The band of the Si-O stretch of OH bonded to Si (mixed with the motion of the slab's own bonds; 2 modes per cell) at the reacting site after the step O-MoCl4* + SiH4 → O-MoHCl3* + SiH3Cl (earlier: MoCl5 binds at O-H and loses Cl as HCl) on α-cristobalite SiO2(101) with a single-silanol density of 4.9 nm⁻² (supercell cross-section 1.6 nm²) was studied in PBEsol (remark: not checked against measurements; the product may have lower forms), where its surface-normal component of the infrared intensity per cell equals 26 km/mol.